Calculated properties

According to MACE-MPA-0 (machine-learned potential), Bi substituting for S (site 1 of 2) in Cu2CdSiS3Te [Cm] (1 in 12) has a substitutional energy of 1.85 eV.
According to LDA, the (100) surface plane of AlZnNO [Pca21, orthorhombic] (13.7 Å thin film) has a computed band gap of 1.71 eV.
According to PBEsol, gold on the cadmium site (AuCd) in ZnCdSi2P4 [I-4, tetragonal] (site fraction 1/5) (remark: doubtful) has a total spin magnetic moment of the cell of 0.329 μB and a max. atomic spin moment m_s of 0.046 μB.
According to r2SCAN, a neutral tungsten vacancy (VW) (site 2 of 2) in W2TaTi2N5 [P3m1, trigonal] (40-atom host supercell) has an average DOS within approximately ±0.4 eV of the Fermi level of 0.417 states/eV per atom.